DFT results

* cubic Ca3Co4Ge4 (I-43m, no. 217): r2SCAN meta-GGA maximum on-site magnetic moment 1.04 Bohr magnetons, saturation magnetization 0.00 T, abs((N_↑ − N_↓)/(N_↑ + N_↓)) at EF 0.0 %, ferromagnetic stabilization energy relative to the lowest competing magnetic order -28.8 meV per magnetic atom
* 2H-TaTe2: r2SCAN meta-GGA maximum on-site magnetic moment 0.49 Bohr magnetons, saturation magnetization 0.00 T, ferromagnetic stabilization energy relative to the lowest competing magnetic order -12.4 meV per magnetic atom
* tetragonal FeGaN2 (I-42d, no. 122): r2SCAN meta-GGA maximum on-site magnetic moment 3.38 Bohr magnetons, saturation magnetization 0.00 T, ferromagnetic stabilization energy relative to the lowest competing magnetic order -552 meV per magnetic atom
* Zr4Nb5MoAl2 (Amm2): r2SCAN meta-GGA (remark: the magnetic order is undecided) maximum on-site magnetic moment 0.08 Bohr magnetons, saturation magnetization 0.03 T, abs((N_↑ − N_↓)/(N_↑ + N_↓)) at EF 2 %, ferromagnetic stabilization energy relative to the lowest competing magnetic order 0.0 meV per magnetic atom